Computed values

- interstitial Cl near the interface of SiO2 on Si3N4, 2.5 Å into the amorphous SiO2 from interface 2, bonded to 1 N at charge +1, bonded to 1 Si at charge -1: HSE (remark: one site in one model; its depth differs with its charge; this method missed its lab check) transition level above valence band of amorphous Si3N4 (+1/0) 0.36 eV, transition level below conduction band of amorphous Si3N4 (+1/0) 4.08 eV, transition level above valence band of amorphous SiO2 (+1/0) 2.71 eV, transition level below conduction band of amorphous SiO2 (+1/0) 4.77 eV